Crystal; Space group; Theory; Surface energy in the random phase approximation [J/m²]
HgBiSb; R3m, No. 160; RPA on RPBE's orbitals, for r²SCAN+rVV10's lowest face; 0.24